First-principles data

Crystal; Symmetry; System; Method; Result; experiment
α-SnO; P4/nmm; sheet, 2 layers; r2SCAN+rVV10; ionization potential 4.78 eV; SnO (P4/nmm): ionisation energy = 4.65 eV (film, p-type, measured in air, photoelectron spectroscopy in air)
CdP2Si; -; thin film exposing the (11-20) face, about 8 Å thick (on the ordered crystal's own axes), with As for the outermost P; hybrid DFT (HSE06); calculated smallest direct gap 1.310 eV; -